Cu [Fm-3m], N_i–P_Cu defect pair, supercell, N_sites = 108 by DFT (r2SCAN) (remark: not checked against measurements) => binding energy (most stable structure identified, positive for attraction and negative for repulsion) 0.471 eV